In3AlP2As2 (R3m, no. 160) (+0.75% strain applied along the [1-100] axis) was studied in PBE (remark: doubtful: the gap is so narrow that the bands may be inverted), where its direction-averaged hole mass m_h (harmonic mean) equals 0.077 m₀.

Within PET-OMat-S (machine-learned potential), magnesium silver selenide (Mg3Ag2Se4) (P-43m, no. 215) is found to have a lowest optical phonon frequency at Γ (imaginary shown as negative) of 36.14 cm⁻¹.